{"formula": "H6K2Mn", "sg": "#225", "xc": "GGA-PBEsol", "net magnetic moment μ [Bohr magnetons per atom]": 0.33}
{"formula": "Ag2Cr2S6Sb(010)", "sg": "#12", "case": "10.7-Å-thick slab", "xc": "r²SCAN", "net magnetic moment μ [Bohr magnetons per atom]": 0.45}
{"formula": "Br3CsNi", "sg": "#194", "xc": "HISS", "net magnetic moment μ [Bohr magnetons per atom]": 0.40}
{"formula": "Mn3O6Re(010)", "sg": "#14", "case": "10.5-Å-thick slab", "xc": "TASK", "remark": "not the ground state; doubtful: the cells may be in different spin or electronic states, so their differences needn't come from the stated change", "net magnetic moment μ [Bohr magnetons per atom]": 1.30}